Calculated properties

B(10-11) with a Pd₅B₂(201) overlayer / r2SCAN+rVV10 with HSE06 band edges (remark: this method failed a lab check: a barrier's change between two metals on one substrate) / n-SBH: 1.71 eV / p-SBH: 0.347 eV
Fm-3m CaO(100) on Fm-3m RbBr(100) / r2SCAN+rVV10 / interfacial work of separation: 0.248 J/m2 / shortest nearest-neighbour distance across the interface: 3.26 angstrom / interface dipole: 0.555 eV
CaS(100)/MoSe₂(0001), fit 2 / r2SCAN+rVV10 with HSE06 band edges / valence-band offset (film minus the substrate): -0.322 eV / conduction-band offset (film minus the substrate): 1.67 eV
InAs/Al0.5625Ga0.4375As0.4375Sb0.5625 on InP(110) / HSE06 + spin-orbit coupling / conduction-band offset (second layer minus the first layer): 1.08 eV / valence-band offset (first layer minus the second layer): -0.0401 eV / theoretical Eg(first layer): 0.375 eV / theoretical Eg(second layer): 1.41 eV
CdF₂(111)/HfSiO₄(100) / r2SCAN+rVV10 with HSE06 band edges / valence-band offset (film minus the substrate): -0.696 eV / conduction-band offset (film minus the substrate): -2.76 eV
R-3c Al2O3(01-12) on P2/c NiWO4(010) / r2SCAN+rVV10 / interfacial work of separation: 1.91 J/m2 / shortest nearest-neighbour distance across the interface: 1.92 angstrom / interface dipole: 0.976 eV
NH₄NaLi₂Lu₂Be₂ScF₁₇ (space group R3) / r2SCAN / average volume per atom: 11 A^3/atom
KZnF₃(100)/WS₂(0001) / r2SCAN+rVV10 with HSE06 band edges / valence-band offset (film minus the substrate): -2.63 eV / conduction-band offset (film minus the substrate): 2.25 eV
Cu(100) deposited on CuAl₂(110) / r2SCAN+rVV10 / interfacial work of separation: 3.08 J/m2 / shortest nearest-neighbour distance across the interface: 2.38 angstrom / work function of the film minus that of the substrate: 0.144 eV
CaS(100) with a Sm(0001) overlayer / r2SCAN+rVV10 with HSE06 band edges (remark: this method failed a lab check: a barrier's change between two metals on one substrate; 4f levels left out) / n-SBH: 0.334 eV / p-SBH: 3.06 eV
CoYSi (space group Pnma) / r2SCAN / average volume per atom: 17 A^3/atom
Ni(100) deposited on BaTe(100) / r2SCAN+rVV10 / shortest nearest-neighbour distance across the interface: 2.70 angstrom / interface dipole: 2.26 eV